amorphous 1:2:1 indium-gallium-zinc oxide, Ga atom (bonded to 4 O at 1.81 to 1.89 Å), defect-free, quenched sample 6 by LAK on r²SCAN geometries (remark: such values missed their lab check; a learned potential made the glass) -> C_Q (e²qQ/h) of ⁷¹Ga 14.3 MHz
amorphous In-Ga oxide (In:Ga = 1:2), Ga atom (bonded to 5 O; 3.73 Å from the defect) at interstitial H (charge -1; as a hydroxyl; nearest metals Ga at 2.4 Å, In at 2.6 Å, Ga at 2.7 Å, Ga at 2.8 Å and Ga at 3.1 Å) by HSE06 on r²SCAN geometries (remark: such values missed their lab check; a learned potential made the glass; metals trap two of the electrons, and in HSE06 such forms are almost never as stable as charge +1; includes a lasting rearrangement of the glass) -> C_Q (e²qQ/h) of ⁷¹Ga -7.9 MHz
amorphous In-Ga oxide (In:Ga = 1:5), Ga atom (bonded to 4 O; to 5 O without the defect; 3.72 Å from the defect) at an O vacancy with one H 3.0 Å away (charge -1; as H on metal; the missing O was bonded to 3 Ga; the metals nearest to the vacant site are Ga at 1.4 Å, Ga at 1.7 Å, Ga at 2.2 Å, Ga at 3.5 Å and Ga at 3.5 Å) by r²SCAN (remark: such values missed their lab check; a learned potential made the glass; metals trap two of the electrons, and in HSE06 such forms are almost never as stable as charge +1; includes a lasting rearrangement of the glass) -> C_Q (e²qQ/h) of ⁷¹Ga 26.4 MHz, EFG asymmetry parameter η 0.36
indium gallium oxide (amorphous, 2 In per 1 Ga), Ga atom (bonded to 4 O; to 5 O without the defect; 2.33 Å from the defect) at an O vacancy (charge +2; the missing O was bonded to 2 In and 2 Ga; nearest metals Ga at 2.3 Å, Ga at 2.3 Å, In at 2.4 Å, In at 2.4 Å and In at 3.6 Å) by r²SCAN (remark: such values missed their lab check; a learned potential made the glass) -> C_Q (e²qQ/h) of ⁷¹Ga 19.5 MHz, EFG asymmetry parameter η 0.29
gallium zinc oxide (amorphous, 5 Ga per 1 Zn), Ga atom (bonded to 4 O at 1.77 to 1.88 Å), defect-free, quenched sample 3 by r²SCAN with semicore states (remark: such values missed their lab check; a learned potential made the glass) -> C_Q (e²qQ/h) of ⁷¹Ga -27.4 MHz
amorphous In-Ga-Zn oxide (In:Ga:Zn = 1:4:1), Ga atom (bonded to 4 O; 3.74 Å from the defect) at an O vacancy holding one H (charge -1; as H on metal; the missing O was bonded to 3 Ga and 1 Zn; nearest metals Ga at 1.5 Å, Ga at 1.8 Å, Zn at 2.2 Å, Ga at 2.4 Å and Zn at 3.4 Å) by HSE06 on r²SCAN geometries (remark: such values missed their lab check; a learned potential made the glass; it may ionize in a larger cell; metals trap two of the electrons, and in HSE06 such forms are almost never as stable as charge +1) -> C_Q (e²qQ/h) of ⁷¹Ga -13.8 MHz
amorphous 1:1:4 indium-gallium-zinc oxide, Ga atom (bonded to 4 O; 2.94 Å from the defect) at an O vacancy (charge +2; the missing O was bonded to 1 Ga and 2 Zn; nearest metals Zn at 2.1 Å, Zn at 2.3 Å, Ga at 2.9 Å, Zn at 3.1 Å and Zn at 3.2 Å) by LAK on r²SCAN geometries (remark: such values missed their lab check; a learned potential made the glass) -> C_Q (e²qQ/h) of ⁷¹Ga 28.1 MHz
amorphous In-Ga-Zn oxide (In:Ga:Zn = 1:3:2), Ga atom (bonded to 5 O; to 4 O without the defect; 3.62 Å from the defect) at interstitial H (charge -1; as H on metal; nearest metals Zn at 1.8 Å, In at 2.0 Å, Zn at 2.0 Å, Ga at 3.1 Å and Zn at 3.6 Å) by r²SCAN (remark: such values missed their lab check; a learned potential made the glass; usually not the lowest form at this charge; includes a lasting rearrangement of the glass) -> C_Q (e²qQ/h) of ⁷¹Ga 19.4 MHz, EFG asymmetry parameter η 0.52
gallium zinc oxide (amorphous, 2 Ga per 1 Zn), Ga atom (bonded to 5 O; 3.85 Å from the defect) at an O vacancy (charge 0; the missing O was bonded to 3 Ga; nearest metals Ga at 1.3 Å, Ga at 1.8 Å, Ga at 2.9 Å, Zn at 3.4 Å and Ga at 3.5 Å) by LAK on r²SCAN geometries (remark: such values missed their lab check; a learned potential made the glass; includes a lasting rearrangement of the glass) -> C_Q (e²qQ/h) of ⁷¹Ga -10.9 MHz
gallium zinc oxide (amorphous, 1 Ga per 1 Zn), Ga atom (bonded to 4 O at 1.82 to 1.87 Å), defect-free, quenched sample 4 by LAK on r²SCAN geometries (remark: such values missed their lab check; a learned potential made the glass) -> C_Q (e²qQ/h) of ⁷¹Ga -13.4 MHz
Ga2O3 in the amorphous phase, Ga atom (with a share of the trapped electrons; neighbours O at 1.89, 1.90 and 1.90 Å; nearest metal Ga at 2.45 Å; 1.54 Å from the defect) at an O vacancy holding one H (charge -1; as H on metal; the missing O was bonded to 3 Ga; nearest metals Ga at 1.5 Å, Ga at 1.7 Å, Ga at 2.0 Å, Ga at 3.1 Å and Ga at 3.3 Å) by LAK on r²SCAN geometries (remark: such values missed their lab check; a learned potential made the glass; metals trap two of the electrons) -> C_Q (e²qQ/h) of ⁷¹Ga -26.0 MHz, EFG asymmetry parameter η 0.31
amorphous 2:3:1 indium-gallium-zinc oxide, Ga atom (bonded to 5 O at 1.86 to 2.07 Å), defect-free, quenched sample 6 by r²SCAN with semicore states (remark: such values missed their lab check; a learned potential made the glass) -> C_Q (e²qQ/h) of ⁷¹Ga 13.3 MHz
indium gallium oxide (amorphous, 1 In per 1 Ga), Ga atom (bonded to 5 O; 2.61 Å from the defect) at an O vacancy with one H 2.4 Å away (charge -1; as H on metal; the missing O was bonded to 1 In and 2 Ga; the metals nearest to the vacant site are Ga at 1.3 Å, In at 1.9 Å, Ga at 2.2 Å, Ga at 3.6 Å and In at 3.6 Å) by HSE06 on r²SCAN geometries (remark: such values missed their lab check; a learned potential made the glass; metals trap two of the electrons, and in HSE06 such forms are almost never as stable as charge +1) -> C_Q (e²qQ/h) of ⁷¹Ga -21.2 MHz
a-InGaZnO4 (cooling rate 3 K/ps), Ga atom (bonded to 4 O; 2.89 Å from the defect) at an O vacancy holding one H (charge -1; as H on metal; the missing O was bonded to 1 In, 1 Ga and 1 Zn; nearest metals Ga at 1.6 Å, In at 1.9 Å, Zn at 1.9 Å, Ga at 3.2 Å and In at 3.5 Å) by r²SCAN (remark: such values missed their lab check; a learned potential made the glass; metals trap two of the electrons, and in HSE06 such forms are almost never as stable as charge +1; includes a lasting rearrangement of the glass) -> C_Q (e²qQ/h) of ⁷¹Ga 11.1 MHz, EFG asymmetry parameter η 0.20
amorphous In-Ga-Zn oxide (In:Ga:Zn = 1:3:6), Ga atom (bonded to 4 O at 1.82 to 1.96 Å), defect-free, quenched sample 6 by LAK on r²SCAN geometries (remark: such values missed their lab check; a learned potential made the glass) -> C_Q (e²qQ/h) of ⁷¹Ga 18.9 MHz
gallium zinc oxide (amorphous, 1 Ga per 5 Zn), Ga atom (bonded to 5 O; to 4 O without the defect; 3.93 Å from the defect) at interstitial H (charge +1; as a hydroxyl; nearest metals Zn at 2.3 Å, Zn at 2.4 Å, Zn at 2.4 Å, Ga at 2.6 Å and Zn at 3.1 Å) by LAK on r²SCAN geometries (remark: such values missed their lab check; a learned potential made the glass; includes a lasting rearrangement of the glass) -> C_Q (e²qQ/h) of ⁷¹Ga -21.4 MHz